{"formula": "Nb2Mo2O11", "sg": "P21212", "case": "interstitial Cu atom", "xc": "DFT-r2SCAN", "remark": "may include the filling of a band", "interstitial copper binding energy [eV]": -1.11}
{"formula": "Na7Bi2Nb5O21", "sg": "R-3", "case": "interstitial Cu atom", "xc": "DFT-r2SCAN", "interstitial copper binding energy [eV]": -0.80, "relaxation volume of one Cu interstitial [Å3]": 15.8, "difference in total cell magnetic moment (with minus without one interstitial Cu atom) [μ_B]": 1}
{"formula": "Ge5O(AsO4)6", "sg": "R-3", "case": "interstitial Cu atom", "xc": "DFT-r2SCAN", "remark": "may include the filling of a band", "interstitial copper binding energy [eV]": -2.34}
{"formula": "Mg2HfSn2Se8", "sg": "P43", "case": "interstitial Cu", "xc": "r2SCAN+rVV10", "remark": "may include the filling of a band", "interstitial copper binding energy [eV]": 0.11}
{"formula": "Mg2Sn3Se8", "sg": "P213", "case": "interstitial Cu atom", "xc": "r2SCAN+rVV10", "remark": "may include the filling of a band", "interstitial copper binding energy [eV]": 0.18}
{"formula": "In4Se5S", "sg": "I-4m2", "case": "interstitial Cu atom", "xc": "DFT-r2SCAN", "remark": "may include the filling of a band", "interstitial copper binding energy [eV]": -0.17}
{"formula": "Rb7LiHf22Te48", "sg": "P1", "case": "interstitial Cu", "xc": "r2SCAN+rVV10", "interstitial copper binding energy [eV]": 0.14, "relaxation volume of one Cu interstitial [Å3]": 4.6, "difference in total cell magnetic moment (with minus without one interstitial Cu atom) [μ_B]": 0.00}
{"formula": "V2Mo2O11", "sg": "Cc", "case": "interstitial Cu atom", "xc": "DFT-r2SCAN", "remark": "may include the filling of a band", "interstitial copper binding energy [eV]": 0.11}